First-principles data

Calculations on the reaction HBr(g) → Br(surface) + 1/2 H2(g) on initially unpassivated silicon (111), 2×2 adatom model with rest atoms, after adsorbing 10.4 bromine atoms per nm² (surface area of 1.53 nm² per cell) with rev-vdW-DF2//r²SCAN+rVV10 (remark: r2SCAN+rVV10 missed its lab check on metals; a rebuilt layer, which a real surface needn't reach) yield a mean reaction energy (from zero up to this coverage) of -1.42 eV.
With rev-vdW-DF2, we obtain for a single Zr-for-Ti substitution in the uppermost atomic plane of Ti(0001) (remark: this method missed its lab check on pure metals; magnetic, but relaxed without spin) a substitution energy (Zr taken from solid Zr, Ti returned to solid Ti) of -0.15 eV and a segregation energy (from the like site 4.5 Å deep, negative if this site is favored) of -0.33 eV.
With harmonic transition-state theory on optB88-vdW//rev-vdW-DF2, we obtain for the Si₂H₆* → SiH₃SiH₂* + H* step on Si-terminated CoSi₂(111) at a PF₃ precoverage of 1.8 nm⁻² (in-plane cell area 1.12 nm²) (remark: the same calculation in rev-vdW-DF2 missed its lab check on clean surfaces' barriers; the barrier may be far too high, as the top wasn't joined to the reactant; any barrier to entering the layer is left out; no saddle, as the path falls straight to the products) a log10 of the reaction probability per collision from the gas (300 °C, if the layer doesn't block it) of -2.5.
With r²SCAN+rVV10 on rev-vdW-DF2 geometries, we obtain for an ordered monolayer of the sulfonic acid C4H10O3S (R-SO3H → RSO3* + H*, R = butyl, H* on a surface anion) on uncoated RuO₂(110) substrate (2.55 × 10¹⁴ molecules/cm², 1 per cell) (remark: not checked against measurements; r2SCAN+rVV10's magnetism here may be an artefact; without spin, though the layer may be magnetic) a reaction energy per molecule (from the uncoated surface and the gas, negative if favourable) of -3.67 eV.
With r²SCAN+rVV10 on rescaled r²SCAN geometries, we obtain for Nᵢ in trigonal Ni₂Al₃ (space group P3̄m1, no. 164) (minimum-energy configuration, N uptake from N₂ gas) (remark: not checked against measurements; the lowest interstitial has a host atom off its site, which may take a high barrier to reach; in the undisturbed crystal it would dissolve less, bind to vacancies more strongly and perhaps move faster) a solution energy (without zero-point energy) of 0.53 eV and a solution energy (with zero-point energy from r2SCAN) of 0.54 eV.
With DFT (r2SCAN), we obtain for Cr on Rh's site in RhSi (space group Pnma) a Bader charge of Cr of 0.77 e, a magnetic moment of Cr of 2.70 μB, a relaxation volume of 0.9 Å³, a shortest Cr-Si distance of 2.46 Å and a shortest Cr-Rh distance of 2.78 Å.
With r²SCAN+rVV10, we obtain for Zn/Sn co-substituted AlN in the layered hexagonal phase, kept flat, with cation-site fractions of 12.5% and 12.5%, respectively (zero pressure, one Al₃₆Zn₆Sn₆N₄₈ SQS) (remark: the same calculation in HSE06 missed its lab check) a calculated band gap (counting any defect levels) of 1.40 eV.
Calculations on neutral aqueous hydrolysis of GeH₂(SiH₃)–OH (a cluster mimicking SiGe) at the Ge–O bond (extra explicit H2O: 3, medium: pure water, mechanism: associative) with ωB97M-V/SMD//B3LYP-D4 (remark: this method missed its lab check) yield a Gibbs energy of the reactant complex relative to the separated reactants (25 °C) of 16.6 kJ/mol, a Gibbs energy of the intermediate relative to the separated reactants (adduct, 25 °C) of 104.3 kJ/mol and a Gibbs energy of the product complex relative to the separated reactants (25 °C) of 15.3 kJ/mol.
With HSE06 at r²SCAN's lattice, we obtain for Si on Al's site next to Zr on Al's site in wurtzite AlN (space group P63mc) (charge +1, C1 symmetry) a mean distance from Si to 4 N neighbours (for the defect's Si) of 1.765 Å.
With hybrid DFT (HSE06), we obtain for Sc_{Hf}–Zr_{Hf} in monoclinic HfO₂ (charge +1, spin 1, about C1 symmetry, nucleus: Zr with 7 O at 2.04 to 2.28 Å, part of the defect, 4.53 Å from the atom with the most spin) (remark: the isotropic part is numerically unsure by about 3 MHz; the isotropic part lacks core polarization) a principal ⁹¹Zr hyperfine value (smallest in size) of 0.81 MHz, a principal ⁹¹Zr hyperfine value (middle in size) of 1.00 MHz and a principal ⁹¹Zr hyperfine value (largest in size) of 1.12 MHz.
With DD-RSH-CAM, we obtain for N_{Se} in triclinic ordered GeSe₀.₇₅S₀.₂₅ (space group P1̄, no. 2) (ordered alloy, Wyckoff position 2i, coordinated by 3 Ge at an average distance of 2.56 Å) (remark: this charge state isn't settled) a distance from the N atom to its nearest neighbour, Ge (charge +1) of 1.91 Å and a displacement of the N atom from the lattice site (charge +1) of 0.61 Å.
Calculations on a C atom (in a molecule with no bond to the surface; bonded to 3 H and N; one of 2 alike) of intact adsorbed SiMe3(NMe2) on amorphous Si₃N₄ surface with 4.3 NH₂ and 4.3 NH groups per nm² (coverage 0.86 × 10¹⁴ cm⁻²) with r²SCAN on r²SCAN+rVV10 geometries (remark: one small patch, and a learned potential made the glass; the surface is metastable, as it has a lower form) yield a Bader charge of C (ground state) of 0.31 e, a Bader charge of C (with the core hole, counting its charge) of -0.75 e, an adsorbate's gain of Bader electrons with the core hole (which overstates the charge transfer) of 0.07 and a range of the initial-state C 1s shifts over the like atoms (highest less lowest) of 0.14 eV.
Calculations on gaseous HfCl(OMe) (name: chloro(methoxo)hafnium) with G0W0@ωB97X-D3(BJ)//ωB97X-D3(BJ) (remark: not checked against measurements; the spin-orbit correction may lower a closed shell slightly too much) yield a binding energy of occupied level 1 (counted from the highest, with levels of like energy grouped) of 7.2 eV, a binding energy of occupied level 2 (counted from the highest, with levels of like energy grouped) of 11.5 eV, a binding energy of occupied level 3 (counted from the highest, with levels of like energy grouped) of 11.9 eV, a binding energy of occupied level 4 (counted from the highest, with levels of like energy grouped) of 12.5 eV, a binding energy of occupied level 5 (counted from the highest, with levels of like energy grouped) of 16.1 eV and a binding energy of occupied level 6 (counted from the highest, with levels of like energy grouped) of 16.2 eV.
With r²SCAN-D4//ωB97X-D3(BJ), we obtain for an intermediate in the gas-phase exchange of ligands between GaH(CH₃)₂ and BH₃ to give GaH₂(CH₃) and BH₂CH₃ (2S+1 = 1, both reactant-side and product-side bonds present) (remark: not checked against measurements) an enthalpy at 298 K relative to the separated reactants of -125.2 kJ/mol.
With rev-vdW-DF2, we obtain for the reaction AlH2(iPr-amd)* → AlH2* + iPr-amd* on Al-terminated NiAl(100) (iPr-amd: N,N'-diisopropylacetamidinate) (remark: the barrier may be far too high, as the path may not begin at the reactant's lowest pose) a Al-N distance in the transition state (breaking bond) of 2.48 Å, a magnitude of the transition state's imaginary frequency (rigid slab) of 79 cm-1, a net Bader charge on the adsorbate in the transition state of -1.72 e and a zero-point correction to the forward barrier of 0.04 eV.
Calculations on gaseous POBr2 (name: dibromooxophosphorus) with G0W0@ωB97X-D3(BJ)//ωB97X-D3(BJ) (remark: not checked against measurements) yield a binding energy of occupied level 19 (counted from the highest, with levels of like energy grouped) of 31.3 eV.
With r²SCAN on r²SCAN+rVV10 geometries, we obtain for a C atom (bonded to 2 H and 2 C; one of 5 alike) of intact adsorbed (1,5-cyclooctadiene)(ethylcyclopentadienyl)iridium on p(2×2)-O/Ir(111) (0.25 ML, fcc hollow) (coverage 0.98 × 10¹⁴ cm⁻²) (remark: the hole is probably overscreened in this small cell; a charge-transfer final state, so the main line may lie higher) a Bader charge of C (with the core hole, counting its charge) of -1.07 e and an adsorbate's gain of Bader electrons with the core hole (which overstates the charge transfer) of 0.56.
Calculations on Ptᵢ in Aurivillius-phase SrBi₂Ta₂O₉ (space group Cmc2₁, no. 36) with r²SCAN with HSE06 band edges (remark: a lower state may be missing; the carriers may be the host's own; a charge may not be stable; a further charge may be stable) yield a highest stable charge of 5 e.
With DD-r²SCAN, we obtain for Li_{Al} in α-Al₂O₃ (space group R3̄c, no. 167) (total magnetic moment 0 μB for q = 0 and 1 μB for q = -1) a mass-weighted displacement ΔQ between the charge states (0/-1) of 4.90 amu^½ Å and a largest displacement of an atom between the charge states (0/-1) of 0.84 Å.
With r²SCAN + harmonic transition-state theory, we obtain for O hopping between interstitial positions in trigonal Ta₂C (space group P3̄m1, no. 164) (along the fastest axis, which lies in the (001) plane, O₂ pressure of 1 bar, dilute-solution approximation, ignoring compound phases) (remark: not checked against measurements; one saddle of the network is mostly a move of host atoms, with an assumed prefactor; beyond the dilute limit, so only a formal value) a log10 of the permeability in atoms/(m s) (100 °C) of 23.3, a log10 of the permeability in atoms/(m s) (400 °C) of 20.7 and a log10 of the permeability in atoms/(m s) (800 °C) of 19.6.
With PBE0-D3(BJ)//ωB97X-D3(BJ), we obtain for the pre-reactive complex for the protonolysis reaction Al(C₂H₅)(CH₃O)₂ + CH₃OH → Al(CH₃O)₃ + C₂H₆ in the gas phase (singlet state) (remark: not checked against measurements) an enthalpy at 298 K relative to the separated reactants of -87.6 kJ/mol.
Calculations on Si diffusion along the coincidence interface of W(110) with N-terminated TiN(111) (matched at 14:13 surface cells, rotated by 0.8°, TiN strained by 0.8% and -2.2%) with RPBE (remark: the same calculation in r2SCAN missed its lab check; an idealized interface) yield an activation energy including any defect formation (along [-111]) of 2.94 eV, an activation energy including any defect formation (along [1-12]) of 2.94 eV, an activation energy in the easiest direction minus the bulk's of -1.75 eV and an activation energy in the easiest direction minus the bulk's, plus the segregation energy of -2.15 eV.
Calculations on the etch step (*Ge)SiCl3 + HF(g) → *GeH + SiCl3F(g) (HF breaking the last Si-Ge back bond) on Ge(111) surface with each topmost Ge atom bonded to one H atom (simulation cell of 1.25 nm²) with r²SCAN+rVV10 yield a length of the new Ge-H bond in the product of 1.54 Å.
With RPBE, we obtain for lithium at the Σ9 (114)[11̄0] symmetric tilt grain boundary in bcc molybdenum (0.84 nm² per solute atom) (remark: only its sign in r2SCAN was checked against measurements) a Rice-Wang change in the work of separation per solute atom (negative if embrittling) (solute at its most stable site on either fracture surface) of -1.33 eV.